{"formula": "AuCu8", "sg": "I4/mmm", "xc": "MS-B86bl", "density of states within about 0.2 eV of the Fermi energy [states/eV per atom]": 0.293}
{"formula": "ScNiAl₂", "case": "(001) slab, about 13 Å thick", "xc": "r²SCAN", "remark": "doubtful: the average over energy may be far from the value at the Fermi level itself, and can even change the other way", "density of states within about 0.2 eV of the Fermi energy [states/eV per atom]": 0.474}
{"formula": "CoAl₂TeO₈(100) surface", "sg": "Cmmm, orthorhombic", "case": "9.2 Å film", "xc": "GGA-PBEsol", "density of states within about 0.2 eV of the Fermi energy [states/eV per atom]": 0.405, "spin polarization near EF [%]": -6.63, "maximum local spin moment [Bohr magnetons]": 1.241}
{"formula": "PtHg", "case": "(110) slab, about 8 Å thick", "xc": "WC", "density of states within about 0.2 eV of the Fermi energy [states/eV per atom]": 0.346}